First-principles data

1. Ta (tantalum) in Im-3m, No. 229: PBEsol + Boltzmann transport resistivity due to electron-phonon scattering at 295 K 12.1 micro-ohm cm, resistivity due to electron-phonon scattering at 373 K 15.5 micro-ohm cm
2. AuCu3-type YSn3 in Pm-3m, No. 221: RPBE + Boltzmann transport (remark: the same calculation in r2SCAN missed its lab check; the phonons aren't converged) resistivity due to electron-phonon scattering at 295 K 26.0 micro-ohm cm, resistivity due to electron-phonon scattering at 373 K 33.0 micro-ohm cm
3. platinum cobaltate delafossite: r2SCAN + SOC + Boltzmann transport (remark: the same calculation in r2SCAN missed its lab check) ρph along the a axis at 295 K 2.20 micro-ohm cm, ρc(295 K), phonon-limited 5420 micro-ohm cm, direction-averaged phonon-limited resistivity at 295 K 3.30 micro-ohm cm
4. D1a WNi4: r2SCAN + Boltzmann transport (remark: this method missed its lab check) ρph along the a axis at 295 K 32.5 micro-ohm cm, ρc(295 K), phonon-limited 18.4 micro-ohm cm, direction-averaged phonon-limited resistivity at 295 K 25.9 micro-ohm cm
5. YCoSi2 in Cmcm, No. 63: r2SCAN + SOC + Boltzmann transport (remark: the same calculation in r2SCAN missed its lab check) ρph along the a axis at 295 K 20.8 micro-ohm cm, ρb(295 K), phonon-limited 73.7 micro-ohm cm, ρc(295 K), phonon-limited 15.8 micro-ohm cm, direction-averaged phonon-limited resistivity at 295 K 24.0 micro-ohm cm